DFT results

Q: What does rev-vdW-DF2 give for pseudomorphic Co/Ag(110) (remark: the same calculation in r2SCAN+rVV10 missed its lab check on wetting)?
A: The energy change per atom on transferring metal from its unstrained bulk to monolayer 1 (negative when it wets) is 1.73 eV, the change in surface free energy from the first ML at 0 K, with the metal chemical potential set to the bulk metal is 2.32 J/m2, the E_b(1 ML) = (E_slab + N E_atom − E_ML/slab)/N is 3.44 eV and the E_buried − E_overlayer per film atom, for the first monolayer under the top substrate layer is -0.22 eV.

Q: What does r2SCAN with HSE06 band edges give for interstitial Mo in wurtzite BeO in P63mc (with the pure elements as reservoirs) (remark: a lower state may be missing; not checked against measurements)?
A: The formation energy with the Fermi level at midgap is 12.94 eV and the thermodynamically stable charge state at E_F = E_VBM + E_g/2 is 1 e.